DFT results

ordered CdGe0.5Si0.5As2 (I-4), Ge-on-Cd antisite (GeCd), 2a position with (x, y, z) = (0, 0, 0) by HSE06 => (2+/+) double donor level above the valence band 0.58 eV, (2+/+) double donor level below the conduction band 0.43 eV, (+/0) donor level above the valence band 0.77 eV, (+/0) donor level below the conduction band 0.23 eV
BeO (P42/mnm), interstitial Cu by r2SCAN with HSE06 band edges (remark: further charges may be stable) => (3+/2+) triple donor level above the valence band 0.33 eV
Sn2TeSe6 (C2/m), Sb-on-Te substitution (SbTe) by HSE06 => (+/0) donor level above the valence band 0.16 eV, (+/0) donor level below the conduction band 0.43 eV, (0/−) acceptor level above the valence band 0.31 eV, (0/−) acceptor level below the conduction band 0.28 eV
BiIrSe (P213), Bi vacancy by DD-RSH-CAM => (+/0) donor level above the valence band 0.38 eV, (+/0) donor level below the conduction band 0.62 eV
monoclinic InNbO4, In-on-Nb antisite (InNb) by r2SCAN with HSE06 band edges => (4+/3+) transition level above the valence band 0.29 eV, (3+/2+) triple donor level above the valence band 0.59 eV
chalcopyrite CuInSe2 (I-42d), Se on In's site by HSE06 => (+/0) donor level above the valence band 0.25 eV, (+/0) donor level below the conduction band 0.60 eV, (0/−) acceptor level above the valence band 0.49 eV, (0/−) acceptor level below the conduction band 0.37 eV
V2O3(SeO4)2 (C2/c), Si-on-vanadium substitution (Si_V) by r2SCAN with HSE06 band edges => (2+/+) double donor level above the valence band 1.80 eV, (2+/+) double donor level below the conduction band 1.94 eV
β-AgBiSe2, vanadium-on-Bi substitution by DD-RSH-CAM => (0/−) acceptor level above the valence band 0.11 eV, (0/−) acceptor level below the conduction band 0.56 eV
In4Sn3O12 (P1), missing Sn atom (VSn), 1a position with (x, y, z) = (0.26, 0.08, 0.54) by HSE06 => (4+/2+) transition level above the valence band 0.77 eV, (4+/2+) transition level below the conduction band 1.98 eV
ZrO2 (Pca21), interstitial Mn by r2SCAN with HSE06 band edges => (3+/2+) triple donor level above the valence band 2.61 eV, (3+/2+) triple donor level below the conduction band 2.88 eV, (2+/+) double donor level above the valence band 3.35 eV, (2+/+) double donor level below the conduction band 2.14 eV, (+/0) donor level above the valence band 4.07 eV, (+/0) donor level below the conduction band 1.43 eV
chalcopyrite CuBSe2 (I-42d), missing B atom (VB) by HSE06 => (−/2−) double acceptor level above the valence band 0.66 eV, (−/2−) double acceptor level below the conduction band 1.73 eV, (2−/3−) triple acceptor level above the valence band 1.22 eV, (2−/3−) triple acceptor level below the conduction band 1.17 eV
Ge2ON2 (Cmc21), C-on-O substitution (CO) by r2SCAN with HSE06 band edges => (4+/3+) transition level above the valence band 0.14 eV, (3+/2+) triple donor level above the valence band 0.53 eV, (0/−) acceptor level below the conduction band 0.73 eV
Li2Ti6O13 (C2/m), Al-on-Ti substitution (AlTi), site multiplicity 4, Wyckoff letter i, coordinates 0.23, 0, 0.77 by r2SCAN with HSE06 band edges (remark: further charges may be stable) => (2+/−) transition level above the valence band 1.26 eV, (2+/−) transition level below the conduction band 3.37 eV
MgBeSn2As4 (I-4), missing Mg atom (VMg) by DD-RSH-CAM => (0/2−) transition level above the valence band 0.72 eV, (0/2−) transition level below the conduction band 0.62 eV
baddeleyite-type HfO2, H interstitial paired with an O interstitial (H_i–O_i) by HSE06 => (3+/+) transition level above the valence band 0.67 eV, (3+/+) transition level below the conduction band 5.05 eV
In4As3P (Pmm2), As vacancy, site 1c at 0.5 0 0.25 by HSE06 => (3+/+) transition level above the valence band 0.18 eV, (3+/+) transition level below the conduction band 0.45 eV, (+/0) donor level above the valence band 0.64 eV, (+/0) donor level below the conduction band 0.00 eV
CaGe4O9 (C2), missing Ge atom (VGe), 4c site (0.22, 0.29, 0.32) by r2SCAN with HSE06 band edges (remark: further charges may be stable) => (4+/3+) transition level above the valence band 0.72 eV, (4+/3+) transition level below the conduction band 4.45 eV
rhombohedral LaAlO3 (R-3c), vacancy of O next to interstitial H by HSE06 (remark: the atom fills the vacancy) => (3+/+) transition level above the valence band 1.81 eV, (3+/+) transition level below the conduction band 3.66 eV
rock-salt PbTe, missing Te atom (VTe) by HSE06 (remark: further charges may be stable) => (2+/0) transition level above the valence band 0.78 eV, (2+/0) transition level below the conduction band 0.37 eV
alpha-Ga4GeO8 (C2/m), O interstitial (O_i) by r2SCAN with HSE06 band edges => (2+/+) double donor level above the valence band 0.45 eV
K2TeO3 (P-3), vanadium-on-Te substitution by r2SCAN with HSE06 band edges => (+/−) transition level above the valence band 2.90 eV, (+/−) transition level below the conduction band 1.86 eV
Mg6TiO8 (Fm-3m), N-on-O substitution (NO), 24e site (0.23, 0, 0) by r2SCAN with HSE06 band edges => (3+/2+) triple donor level above the valence band 0.00 eV, (3+/2+) triple donor level below the conduction band 5.47 eV
ordered In0.2Al0.8Sb (Imm2), Si-on-Al substitution (SiAl), 4d position, fractional coordinates 0, 0.4, 1.0 by DD-RSH-CAM (remark: further charges may be stable) => (+/−) transition level above the valence band 1.36 eV, (+/−) transition level below the conduction band 0.26 eV
BiB2O4F (P32), Pb-on-Bi substitution (PbBi) by r2SCAN with HSE06 band edges => (+/0) donor level above the valence band 1.31 eV, (+/0) donor level below the conduction band 4.64 eV
Sr2GaNbO6 (I4/m), Li-on-Sr substitution (LiSr) by DD-RSH-CAM => (0/−) acceptor level above the valence band 1.47 eV, (0/−) acceptor level below the conduction band 4.65 eV
CsNb4Br11 (Pmma), O on Br's site, site 4j at 0.09 0.5 0.22 by r2SCAN+rVV10 with HSE06 band edges => (0/−) acceptor level above the valence band 0.75 eV, (0/−) acceptor level below the conduction band 0.34 eV
ScSbSe3 (R3m), Sn-on-Sb substitution (SnSb) by HSE06 => (0/−) acceptor level above the valence band 0.01 eV, (0/−) acceptor level below the conduction band 1.23 eV
Cu2SiSeS2 (Imm2), H interstitial (H_i) by HSE06 => (+/−) transition level above the valence band 0.51 eV, (+/−) transition level below the conduction band 0.76 eV
ordered AlSb0.25As0.75 (P-43m), As interstitial (As_i) by r2SCAN+rVV10 with HSE06 band edges (remark: further charges may be stable) => (3+/+) transition level above the valence band 0.12 eV, (3+/+) transition level below the conduction band 1.24 eV, (+/−) transition level above the valence band 0.99 eV, (+/−) transition level below the conduction band 0.37 eV
wolframite-type InVO4, Mo-on-vanadium substitution (Mo_V) by DD-RSH-CAM (remark: further charges may be stable) => (+/0) donor level above the valence band 2.34 eV, (+/0) donor level below the conduction band 1.53 eV
ordered Ga0.5Al0.5Sb (I-42d), missing Sb atom (VSb) by DD-RSH-CAM (remark: further charges may be stable) => (+/0) donor level above the valence band 0.57 eV, (+/0) donor level below the conduction band 0.89 eV, (0/−) acceptor level above the valence band 0.65 eV, (0/−) acceptor level below the conduction band 0.82 eV, (−/3−) transition level above the valence band 0.82 eV, (−/3−) transition level below the conduction band 0.64 eV
Al8SbAs7 (F-43m), O on Sb's site by DD-RSH-CAM => (+/0) donor level above the valence band 1.20 eV, (+/0) donor level below the conduction band 0.61 eV, (0/−) acceptor level above the valence band 1.35 eV, (0/−) acceptor level below the conduction band 0.46 eV